First-principles data

1. triclinic C₁₀H₁₇ (P1̄, triclinic): HSE06+D3 V/N 7.8 Å3/atom
2. trigonal GdAu₃O₆ (P3̄m1, trigonal): DFT-HSE06 V/N 14.6 Å3/atom